{"formula": "L1₁-ordered CuPt", "case": "neutral Cu-on-Pt antisite, 32-atom simulation cell, Cu-rich chemical potentials", "xc": "GGA-PBE", "defect formation energy [eV]": -0.09}